Calculated properties

With PET-OMAD-S (machine-learned potential), we obtain for TaNbC (space group P3m1) (+2% uniaxial strain along [1-100], other dimensions held) an elastic strain energy of 6.302 meV/atom and a σ (uniaxial, tension positive) of 7.167 GPa.
With PET-MAD-S 1.6 (machine-learned potential), we obtain for LaB2 (space group P6/mmm) (-1.5% biaxial strain in the (11-20) plane) a lowest zone-center optical phonon frequency (negative if imaginary) of 247.7 cm⁻¹.